{"formula": "amorphous SiO2 with 4.1 OH per nm², carrying the product of O-H* + RuCpEt(CO)2 → O-Ru(C5H5)(CO)2* + C2H6", "case": "reaction Ru(C5H5)(CO)2* + H2 → RuH(C5H5)(CO)2* + H* (with that H on an atom that held the fragment, and then RuC7H6O2 leaves to the gas), surface cell area 1.45 nm², p = 10 Pa", "xc": "transition-state theory on HSE06-D3(BJ)//r2SCAN+rVV10", "remark": "not checked against measurements; an upper limit; one patch of a glass that a learned potential made; the precursor's own reaction is doubtful; the slab has a lower form", "log10 of the net rate per site in s⁻¹ at 150 °C, ignoring competing reactions": -9.9, "log10 of the net rate per site in s⁻¹ at 250 °C, ignoring competing reactions": -7.3, "log10 of the net rate per site in s⁻¹ at 350 °C, ignoring competing reactions": -5.5, "log10 of the net rate per site in s⁻¹ at 450 °C, ignoring competing reactions": -4.2}
{"formula": "β-Si3N4(0001) with 6.0 OH/nm² and 6.0 NH/nm²", "case": "reaction O-H* + RuCpEt(CO)2 → O-RuEt(CO)2* + CpH (RuCpEt(CO)2 = dicarbonyl(cyclopentadienyl)(ethyl)ruthenium), surface cell area 1.50 nm², p = 10 Pa", "xc": "transition-state theory on r2SCAN+rVV10", "remark": "this method missed its lab check on sticking probabilities; the slab has a lower form; with estimated vibrations", "log10 of the net rate per site in s⁻¹ at 150 °C, ignoring competing reactions": -13.8, "log10 of the net rate per site in s⁻¹ at 250 °C, ignoring competing reactions": -10.9, "log10 of the net rate per site in s⁻¹ at 350 °C, ignoring competing reactions": -9.0, "log10 of the net rate per site in s⁻¹ at 450 °C, ignoring competing reactions": -7.7}
{"formula": "bare W(110)", "case": "reaction Hf(MeCp)2Me(OMe) → Hf(MeCp)2(OMe)* + Me* (Hf(MeCp)2Me(OMe) = methoxo(methyl)bis(methylcyclopentadienyl)hafnium) at a full inhibitor layer of butanal (bound by butanal → C4H7O* + ½ H2; 4.0 per nm²), 1.48 nm² cell, gas at 10 Pa", "xc": "transition-state theory on optB88-vdW//r2SCAN+rVV10", "remark": "not checked against measurements; an unconfirmed saddle; the product can fall back, so it assumes a further step that takes 1 s; with estimated vibrations", "log10 of the net rate per site in s⁻¹ at 150 °C, ignoring competing reactions": -30.1, "log10 of the net rate per site in s⁻¹ at 250 °C, ignoring competing reactions": -27.6, "log10 of the net rate per site in s⁻¹ at 350 °C, ignoring competing reactions": -26.0}